Simulation summary

With HSE06, we obtain for the (100) facet of tetragonal PdIr2Si2 (P4/mbm) (7.0 Å slab) a calculated band gap of 0.00 eV.
With PET-OMAD-S+D3(BJ) (machine-learned potential), we obtain for orthorhombic VNbO5 (Pmn2_1) a bulk modulus K of 133 GPa.